DD-PBE0 on HSE06 geometries gives N on O's site next to a vacancy of O in α-Al2O3 in R-3c (charge 0, spin 1/2, about C1 symmetry, nucleus: Al with 5 O at 1.84 to 1.94 Å, 3.39 Å from the atom with the most spin) a ²⁷Al CQ of 7.22 MHz and a N↑ − N↓ in the atom's Voronoi cell of 0.230 electrons.